Simulation summary

1. C₇H₈N₄Te [#4]: HSE06+D3(BJ) (remark: doubtful) direction-averaged hole mass m_h (harmonic mean) 4.919 m_0
2. ordered AlSe₀.₅S₀.₅, sheet: LDA+SOC direction-averaged hole mass m_h (harmonic mean) 2.452 m_0
3. Ga1 Hg1 Ir2 [#131]: DFT (r2SCAN) calculated bandgap 0.00 eV
4. Au1 Cl3 [#14], +1% biaxial strain in the (001) plane: r2SCAN+D3(BJ) strain energy 0.093 meV/atom, average in-plane normal stress (+ tensile, − compressive) 0.163 GPa
5. Ga1 In1 P1 Sb1 [#47], on the lattice of InGaAsSb: LDA (VWN) electronic DOS in a window of about ±0.2 eV centered on the Fermi energy 0.505 states/eV per atom, mean Fermi speed 6.892 10⁵ m/s
6. Al1 N2 Y1 [#12]: PET-OMAD-S (machine-learned potential) bulk modulus B 170 GPa
7. Be3 S4 Te2 Zn3 [#156]: r2SCANh calculated bandgap 2.43 eV
8. Ba2Bi2O5 [P21/c], +1.5% uniaxial strain along [010], other dimensions held: DFT (r2SCAN) mean distance to the closest neighbouring atom 2.222 Å, shortest Ba–X distance (X in the first shell) 2.614 Å, longest Ba–neighbour distance in the first coordination sphere 3.207 Å
9. MgHg3Se4 [Pc]: SevenNet-l3i5 (machine-learned potential) mean atomic volume 30.0 Å3/atom
10. Hf1 Mg1 P2 Ti2 [#107]: SevenNet-0 (machine-learned potential) enthalpy of formation -0.90 eV per atom
11. Ca1 O4 S1 [#88]: PBEsol+D3(BJ) electron effective mass m* 1.17 m_0
12. Co1 Ge1 Mo1 [#62]: DFT-PBEsol enthalpy of formation -0.22 eV per atom
13. TaNbCo4Al2 [P4/mmm]: hybrid DFT (HSE06) magnetic moment per atom 0.50 μ_B/atom
14. Cs3TeO4F [I4/mcm]: hybrid DFT (HSE06) mean atomic volume 24.6 Å3/atom
15. Co3 Ir3 Ta1 W1 [#38]: v2-sregTM magnetic moment per atom 0.29 μ_B/atom
16. FeCo5Mg2 [I4/mmm]: DFT (LDA) enthalpy of formation 0.10 eV per atom